Crystal; System; Method; Remark; Zn 1s BE shift (initial state only) vs. mean Zn BE of the defect-free film [eV]; Initial-state ΔBE(Zn 1s) vs. the same atom without the defect [eV]
amorphous InGaZnO4; "Zn atom (bonded to 4 O; 2.20 Å from the defect) at an O vacancy (charge 0; the missing O was bonded to 3 In and 1 Zn; nearest metals In at 1.3 Å, In at 2.1 Å, Zn at 2.2 Å, In at 2.9 Å and Ga at 3.0 Å)"; DFT-r2SCAN; "not checked against measurements; a learned potential made the glass; with the core hole its sign may differ"; 0.38; 0.40